| Formula | Symmetry | Case | Functional | Calculated gap between filled and empty levels [eV] |
|---|---|---|---|---|
| Hg8SeTe7 | P-42m | Ga substitutional on Hg (next to 1 Se and 3 Te), x_Ga = 6.25% | LDA | 0.000 |